DFT results

Q: What does DFT-PBE give for tetragonal Li2ZnOSe (P4/mmm)?
A: The elastic stiffness c33 is 146.9 GPa and the elastic stiffness c44 is 53.97 GPa.

Q: What does DFT-PBEsol give for hexagonal WO3 (P6/mmm)?
A: The elastic stiffness c33 is 602.7 GPa, the elastic stiffness c44 is 59.44 GPa, the ν_VRH is 0.241, the longitudinal sound velocity vl (polycrystalline) is 7.320 km s⁻¹, the transverse sound velocity vt of the polycrystalline aggregate is 4.273 km s⁻¹ and the Debye temperature (elastic) is 571.3 K.
In experiments on WO3 (phase not stated), the Debye temperature is 380 K (1 to 55 K, calorimetric, heat capacity).

Task: estimate the DFT-PBE result for B2NP (R3m).
Answer: elastic stiffness c33 596.1 GPa and elastic stiffness c44 176.2 GPa

Q: What does DFT-r2SCAN give for tetragonal Cu2CdZnO4 (P4/mmm)?
A: The elastic stiffness c33 is 217.6 GPa, the elastic stiffness c44 is 57.50 GPa, the ν_VRH is 0.385, the longitudinal sound velocity vl (polycrystalline) is 5.691 km s⁻¹, the transverse sound velocity vt of the polycrystalline aggregate is 2.460 km s⁻¹ and the Debye temperature (elastic) is 378.4 K.